DFT results

Crystal, Space group, Case, Method, Paramagnet's gap in DMFT's optics [eV], Reflectance at 5000 nm by DMFT [%], Absorption coefficient at 5000 nm by DMFT [per μm], "Weight of the conductivity under 0.5 eV by DMFT, as a share of the bands' [%]", Solar absorptance of a metal's flat surface by DMFT [%], Daylight transmittance of a metal's 10 nm film by DMFT [%]
CuNi3O6, P-1, "double counting: fixed, bands: r2scan, kelvin: 600, wavelength: 5000", r2SCAN+DMFT at 600 K with no U on the anions and a fixed double counting, 0.0, 70, 14.0, 86, 57, 36